DFT results

1. La3CoGe (lanthanum cobalt germanide) (P21/m): r2SCAN Drude plasma frequency 2.48 eV, v_F,rms 2.73 ×10⁵ m/s, bulk resistivity × electron mean free path 23.2 ×10⁻¹⁶ Ω m², ħω_p,min 1.95 eV, Drude plasma energy (maximum over directions) 3.12 eV, ρ × λ (best axis) 15.8 ×10⁻¹⁶ Ω m²
2. Ta6RhIr5 (Immm): r2SCAN Drude plasma frequency 6.55 eV, v_F,rms 6.19 ×10⁵ m/s, bulk resistivity × electron mean free path 7.64 ×10⁻¹⁶ Ω m², ħω_p,min 5.78 eV, Drude plasma energy (maximum over directions) 7.04 eV, ρ × λ (best axis) 6.62 ×10⁻¹⁶ Ω m²
3. Sc-Ir-Au compound Sc4IrAu2 (R-3m): r2SCAN Drude plasma frequency 3.11 eV, v_F,rms 3.10 ×10⁵ m/s, bulk resistivity × electron mean free path 17.0 ×10⁻¹⁶ Ω m², ħω_p,min 3.06 eV, Drude plasma energy (maximum over directions) 3.23 eV, ρ × λ (best axis) 15.6 ×10⁻¹⁶ Ω m²
4. V-Ru-Pt compound V4Ru4Pt5 (I4/m): r2SCAN Drude plasma frequency 3.30 eV, v_F,rms 2.81 ×10⁵ m/s, bulk resistivity × electron mean free path 13.7 ×10⁻¹⁶ Ω m², ħω_p,min 3.08 eV, Drude plasma energy (maximum over directions) 3.69 eV, ρ × λ (best axis) 10.5 ×10⁻¹⁶ Ω m²
5. rock-salt HoTe (Fm-3m): r²SCAN+rVV10 Drude plasma frequency 6.16 eV, v_F,rms 8.74 ×10⁵ m/s, bulk resistivity × electron mean free path 11.8 ×10⁻¹⁶ Ω m²
6. CuGa5 (P21/m): r2SCAN Drude plasma frequency 6.33 eV, v_F,rms 9.49 ×10⁵ m/s, bulk resistivity × electron mean free path 12.3 ×10⁻¹⁶ Ω m², ħω_p,min 5.35 eV, Drude plasma energy (maximum over directions) 7.05 eV, ρ × λ (best axis) 10.1 ×10⁻¹⁶ Ω m²
7. La2Pt4AuGe3 (lanthanum platinum gold germanide) (P-4m2): r2SCAN Drude plasma frequency 4.26 eV, v_F,rms 5.57 ×10⁵ m/s, bulk resistivity × electron mean free path 15.8 ×10⁻¹⁶ Ω m², ħω_p,min 2.75 eV, Drude plasma energy (maximum over directions) 4.85 eV, ρ × λ (best axis) 12.1 ×10⁻¹⁶ Ω m²
8. chromium diarsenide (CrAs2) (C2/m): r2SCAN Drude plasma frequency 2.70 eV, v_F,rms 3.69 ×10⁵ m/s, bulk resistivity × electron mean free path 26.5 ×10⁻¹⁶ Ω m², ħω_p,min 1.66 eV, Drude plasma energy (maximum over directions) 3.64 eV, ρ × λ (best axis) 14.5 ×10⁻¹⁶ Ω m²
9. Ba2PtO4 (barium platinum oxide) (I4/mmm): r2SCAN Drude plasma frequency 2.86 eV, v_F,rms 3.23 ×10⁵ m/s, bulk resistivity × electron mean free path 25.9 ×10⁻¹⁶ Ω m², ħω_p,min 0.32 eV, Drude plasma energy (maximum over directions) 3.49 eV, ρ × λ (best axis) 17.5 ×10⁻¹⁶ Ω m²
10. Cu-Sn compound Cu3Sn4 (R-3m): r2SCAN Drude plasma frequency 7.32 eV, v_F,rms 11.1 ×10⁵ m/s, bulk resistivity × electron mean free path 10.7 ×10⁻¹⁶ Ω m², ħω_p,min 6.99 eV, Drude plasma energy (maximum over directions) 7.48 eV, ρ × λ (best axis) 10.2 ×10⁻¹⁶ Ω m²
11. Ti4WIr3 (I4/mmm): r2SCAN Drude plasma frequency 3.93 eV, v_F,rms 4.15 ×10⁵ m/s, bulk resistivity × electron mean free path 13.9 ×10⁻¹⁶ Ω m², ħω_p,min 2.94 eV, Drude plasma energy (maximum over directions) 4.34 eV, ρ × λ (best axis) 11.3 ×10⁻¹⁶ Ω m²
12. Ca2RhPt4Ge3 (calcium rhodium platinum germanide) (P-4m2): r2SCAN Drude plasma frequency 3.17 eV, v_F,rms 3.65 ×10⁵ m/s, bulk resistivity × electron mean free path 19.0 ×10⁻¹⁶ Ω m², ħω_p,min 2.02 eV, Drude plasma energy (maximum over directions) 3.61 eV, ρ × λ (best axis) 14.8 ×10⁻¹⁶ Ω m²
13. Co7Rh (P-6m2): r2SCAN Drude plasma frequency 5.54 eV, v_F,rms 4.18 ×10⁵ m/s, bulk resistivity × electron mean free path 8.62 ×10⁻¹⁶ Ω m², ħω_p,min 5.44 eV, Drude plasma energy (maximum over directions) 5.72 eV, ρ × λ (best axis) 6.85 ×10⁻¹⁶ Ω m²
14. SrCa7Mn5Ti3O23 (P1): r²SCAN+U Drude plasma frequency 1.48 eV, v_F,rms 4.69 ×10⁵ m/s, bulk resistivity × electron mean free path 109 ×10⁻¹⁶ Ω m², ħω_p,min 1.24 eV, Drude plasma energy (maximum over directions) 1.68 eV, ρ × λ (best axis) 89.9 ×10⁻¹⁶ Ω m²
15. Hf-Zr-Nb-Pd compound HfZrNbPd (P4mm): r2SCAN Drude plasma frequency 5.00 eV, v_F,rms 4.78 ×10⁵ m/s, bulk resistivity × electron mean free path 9.88 ×10⁻¹⁶ Ω m², ħω_p,min 3.94 eV, Drude plasma energy (maximum over directions) 5.46 eV, ρ × λ (best axis) 8.31 ×10⁻¹⁶ Ω m²
16. Li3AmS3 (lithium americium sulfide) (R-3): r2SCAN Drude plasma frequency 0.68 eV, v_F,rms 1.40 ×10⁵ m/s, bulk resistivity × electron mean free path 161 ×10⁻¹⁶ Ω m², ħω_p,min 0.67 eV, Drude plasma energy (maximum over directions) 0.71 eV, ρ × λ (best axis) 147 ×10⁻¹⁶ Ω m²
17. LaYPdPt (Amm2): r2SCAN Drude plasma frequency 4.43 eV, v_F,rms 5.34 ×10⁵ m/s, bulk resistivity × electron mean free path 13.9 ×10⁻¹⁶ Ω m², ħω_p,min 3.50 eV, Drude plasma energy (maximum over directions) 5.04 eV, ρ × λ (best axis) 11.1 ×10⁻¹⁶ Ω m²
18. Hf-Pt-Al compound HfPtAl (P-62m): r2SCAN Drude plasma frequency 3.45 eV, v_F,rms 3.45 ×10⁵ m/s, bulk resistivity × electron mean free path 16.1 ×10⁻¹⁶ Ω m², ħω_p,min 2.55 eV, Drude plasma energy (maximum over directions) 4.76 eV, ρ × λ (best axis) 8.88 ×10⁻¹⁶ Ω m²
19. Hg4I (mercury iodide) (C2/m): r²SCAN+rVV10 Drude plasma frequency 3.34 eV, v_F,rms 7.63 ×10⁵ m/s, bulk resistivity × electron mean free path 35.8 ×10⁻¹⁶ Ω m², ħω_p,min 2.51 eV, Drude plasma energy (maximum over directions) 4.29 eV, ρ × λ (best axis) 23.0 ×10⁻¹⁶ Ω m²
20. Pt3Cd (Cmmm): r2SCAN Drude plasma frequency 6.37 eV, v_F,rms 5.55 ×10⁵ m/s, bulk resistivity × electron mean free path 7.28 ×10⁻¹⁶ Ω m², ħω_p,min 5.48 eV, Drude plasma energy (maximum over directions) 7.57 eV, ρ × λ (best axis) 5.19 ×10⁻¹⁶ Ω m²
21. HfZrNiIr (F-43m): r2SCAN Drude plasma frequency 5.08 eV, v_F,rms 4.56 ×10⁵ m/s, bulk resistivity × electron mean free path 8.88 ×10⁻¹⁶ Ω m²
22. Eu2SnS4 (europium tin sulfide) (Pbam): r²SCAN+rVV10 Drude plasma frequency 1.21 eV, v_F,rms 1.46 ×10⁵ m/s, bulk resistivity × electron mean free path 75.4 ×10⁻¹⁶ Ω m², ħω_p,min 0.98 eV, Drude plasma energy (maximum over directions) 1.32 eV, ρ × λ (best axis) 51.8 ×10⁻¹⁶ Ω m²
23. iron diantimonide (FeSb2) (Pnnm): r2SCAN Drude plasma frequency 1.28 eV, v_F,rms 2.59 ×10⁵ m/s, bulk resistivity × electron mean free path 88.6 ×10⁻¹⁶ Ω m², ħω_p,min 1.13 eV, Drude plasma energy (maximum over directions) 1.53 eV, ρ × λ (best axis) 62.5 ×10⁻¹⁶ Ω m²
24. Ca6Cu2Zn (Immm): r2SCAN Drude plasma frequency 2.41 eV, v_F,rms 2.74 ×10⁵ m/s, bulk resistivity × electron mean free path 25.5 ×10⁻¹⁶ Ω m², ħω_p,min 2.15 eV, Drude plasma energy (maximum over directions) 2.75 eV, ρ × λ (best axis) 20.3 ×10⁻¹⁶ Ω m²